Calculated properties

DFT (r2SCAN) gives La7LuTi8Sb8O48(10-11) (space group P312) an E_surf of 0.98 J m⁻².